Calculated properties

When Cl on C's site next to interstitial O in 4H-SiC (P63mc) (4H polytype, charge 0, spin 1/2, on the quasi-cubic site of C, about Cs symmetry, nucleus: Si with 4 C at 1.87 to 1.89 Å, 4.83 Å from the atom with the most spin, mean of 2 alike) is calculated with r²SCAN on HSE06 geometries (remark: the isotropic part lacks core polarization), the A_iso(²⁹Si) is -29.1 MHz and the anisotropic part b of the silicon-29 hyperfine interaction (where A∥ = a + 2b) is -1.54 MHz. We ran r²SCAN on HSE06 geometries on a Fe atom occupying a Si lattice site in β-Si3N4 (charge +1, spin 5/2, about Cs symmetry, nucleus: Si with 4 N at 1.72 to 1.76 Å, 3.17 Å from the atom with the most spin) (remark: a state with opposed spins is lower; not HSE06's ground state; the isotropic part lacks core polarization) and found that its A_iso(²⁹Si) is 4.24 MHz and its anisotropic part b of the silicon-29 hyperfine interaction (where A∥ = a + 2b) is -0.38 MHz. When C on Si's site next to interstitial Cr in diamond cubic Si (Fd-3m) (charge 0, spin 2, about Cs symmetry, nucleus: Si with 4 Si at 2.36 Å, 3.3 Å from the atom with the most spin) is calculated with r²SCAN on HSE06 geometries (remark: the isotropic part lacks core polarization), the A_iso(²⁹Si) is -8.38 MHz and the anisotropic part b of the silicon-29 hyperfine interaction (where A∥ = a + 2b) is 0.31 MHz. We ran r²SCAN on HSE06 geometries on the P-H pair (P(Si)–H(i)) in low quartz (SiO2) (charge -1, spin 1/2, about C1 symmetry, nucleus: Si with 4 O at 1.59 to 1.63 Å, 2.96 Å from the atom with the most spin) (remark: this charge is never the stable one; the isotropic part lacks core polarization) and found that its A_iso(²⁹Si) is 6.33 MHz and its anisotropic part b of the silicon-29 hyperfine interaction (where A∥ = a + 2b) is -0.51 MHz. When the vacancy-H pair (V(Si)–H(i)) in zincblende SiGe (an ordered alloy, charge -2, spin 1/2, about Cs symmetry, nucleus: Si with 4 Ge at 2.40 Å, 6.19 Å from the atom with the most spin, mean of 2 alike) is calculated with HSE06 (remark: the isotropic part lacks core polarization), the A_iso(²⁹Si) is -6.81 MHz and the anisotropic part b of the silicon-29 hyperfine interaction (where A∥ = a + 2b) is -0.97 MHz. When N on O's site next to a vacancy of O in Si2N2O (Cmc21) (charge 0, spin 1/2, about Cs symmetry, nucleus: Si with 1 O at 1.63 Å and 3 N at 1.72 Å, 4.16 Å from the atom with the most spin, mean of 2 alike) is calculated with PBEsol on HSE06 geometries (remark: the isotropic part lacks core polarization), the A_iso(²⁹Si) is -6.85 MHz and the anisotropic part b of the silicon-29 hyperfine interaction (where A∥ = a + 2b) is -0.89 MHz.